First-principles data

According to r²SCAN, an O atom (bonded to 3 In; 2.52 Å from the defect) at interstitial H (charge -1; as H on metal; nearest metals In at 1.8 Å, In at 2.1 Å, In at 3.1 Å, In at 3.5 Å and In at 3.7 Å) in amorphous In-Ga-O with In:Ga = 3:1 (remark: such values missed their lab check; a learned potential made the glass; usually not the lowest form at this charge) has a quadrupole coupling C_Q of ¹⁷O of 3.34 MHz and a field-gradient asymmetry η of 0.28. According to HSE06 ΔSCF on r²SCAN+rVV10 geometries, a Hf atom (in F2Hf; bonded to 2 F, and to 3 O of the surface) of reacted HfF4 (split into F2Hf (on O) and 2 × F (on Si)) on SiO2 (amorphous, dried, strained and exposed Si, free OH: 1.4/nm²) (coverage 0.69 per nm²) (remark: not checked against measurements; one small patch, and a learned potential made the glass; the surface is metastable, as it has a lower form; other products may be lower; less sure for a transition metal in a compound) has a core-level Hf 4f7/2 binding-energy shift (relative to Hf bonded to 4 F in gaseous HfF4) of -2.09 eV. At the ωB97X-D3(BJ) level, gaseous SiBr3⁻ (singlet, anion of: tribromosilyl radical) shows a zero-point energy of 0.083 eV. According to DD-PBE0 on HSE06 geometries, Fe on Hf's site in HfZrO4 (space group Pc) (polar orthorhombic phase, Hf and Zr in alternate (001) planes, charge -1, spin 5/2, about C1 symmetry) has a net spin on all the Fe atoms of 4.28 electrons, a net spin on all the Hf atoms of 0.01 electrons, a net spin on all the O atoms of 0.69 electrons and a net spin on all the Zr atoms of 0.02 electrons. According to r²SCAN-D4//ωB97X-D3(BJ), the gas-phase dissociative ionization e⁻ + GeH3(NHtBu) → GeH2(NHtBu)⁺ + H + 2 e⁻ (remark: not checked against measurements) has a thermochemical threshold energy at 0 K of 9.70 eV. At the ωB97M-V/SMD//B3LYP-D4 with no outer waters level, the aqueous conversion of [Zr(C2H3O2)(OH)4(H2O)]⁻ (distorted octahedral, singlet, ligand bound by 1 carboxyl O) to [Zr(C2H3O2)(OH)4]⁻ (octahedral, singlet, ligand bound by 2 carboxyl O) (balanced by liquid water; ligand, in any protonation state: acetate) (remark: not checked against measurements) shows a standard Gibbs energy change at 25 °C of -0.1 kJ/mol. At the r²SCAN+rVV10 level, O2 on Se's site in free-standing monolayer 1T-PtSe2 (remark: depends on the cell's size; a lower bound, as the guest's own compounds aren't counted; not checked against measurements) shows a formation energy when neutral (Pt-rich, with O from O2 gas) of -0.91 eV and a formation energy when neutral (Se-rich, with O from O2 gas) of -0.38 eV. At the HSE06 + Boltzmann transport with a constant relaxation time level, Pt5AgP (space group P4/mmm) (r2SCAN structure) (remark: the same calculation in r2SCAN missed its lab check on Hall coefficients for a constant mean free path; the lattice has imaginary phonons at 295 K in one or more functionals; the mean Hall coefficient's sign depends on the scattering that is assumed) shows an ordinary weak-field Hall coefficient at 295 K (negative if electron-like) (field along a) of -0.635 ×10⁻¹⁰ m³/C, an ordinary weak-field Hall coefficient at 295 K (negative if electron-like) (field along c) of -1.05 ×10⁻¹⁰ m³/C and an ordinary weak-field Hall coefficient at 295 K (negative if electron-like) (averaged over directions) of -0.775 ×10⁻¹⁰ m³/C.